HSE06 predicts that HgBF4 [C2/m] has a formation energy per atom of -2.47 eV per atom. r²SCAN gives BaSrOs2O6 [P4/mmm] a formation energy per atom of -1.91 eV per atom. r²SCAN predicts that CrMn [Pm-3m] has a formation energy per atom of 0.02 eV per atom. r²SCAN predicts that BaBi2O4 [C2/m] has a formation energy per atom of -1.65 eV per atom. r²SCAN+rVV10 predicts that Tl2Ca4O5 [P-3m1] has a formation energy per atom of -2.58 eV per atom. r²SCAN gives Ge2RuI6 [C2/m] a formation energy per atom of -0.25 eV per atom. r²SCAN gives Mn3Mo2F12 [R-3] a formation energy per atom of -2.69 eV per atom. GGA-PBE gives Ca5La2C [P6_3/mmc] a formation energy per atom of -0.03 eV per atom. r²SCAN+rVV10 gives ThOsI [P6_3/mmc] a formation energy per atom of -0.78 eV per atom. r²SCAN+rVV10 gives ReOCl3 [P2_1/c] a formation energy per atom of -1.04 eV per atom. LDA gives SbBO3 [Pna21] a formation energy per atom of -2.06 eV per atom. r²SCAN+rVV10 gives CsFeZrTe3 [Cmcm] a formation energy per atom of -0.88 eV per atom.